amorphous InGaZnO4 generated with a cooling rate of 3 K/ps, O atom (of a hydroxyl; neighbours Ga at 1.97 Å (which has 4 O), In at 2.23 Å (5 O), In at 2.58 Å (6 O); H at 0.993 Å; 0.99 Å from the defect) at interstitial H (charge -1; as a hydroxyl; nearest metals Ga at 2.3 Å, Ga at 2.5 Å, In at 2.7 Å, In at 2.9 Å and Ga at 2.9 Å) by LAK ΔSCF on r²SCAN geometries (remark: a learned potential made the glass; it may ionize in a larger cell; metals trap two of the electrons, and in HSE06 such forms are almost never as stable as charge +1; includes a lasting rearrangement of the glass; without the cell's charged background, about 0.2 eV higher per unit of positive charge) -> core-level O 1s binding-energy shift (relative to its element's mean in the defect-free film) 1.67 eV